Computed values

P on Si's site with added H near the interface of nitrided SiO2 on the polar faces of 4H-SiC, 5.8 Å into the 4H-SiC from interface 1, the Si face, (0001), of 4H-SiC against nitrided SiO2
functional: TASK
remark: one site in one model; shallow levels aren't counted; the passivant doesn't stay bonded at the defect
trap charge state in equilibrium with EF at Ev of 4H-SiC: 2 e
defect charge state with the Fermi level at the conduction band edge of 4H-SiC: 0.00 e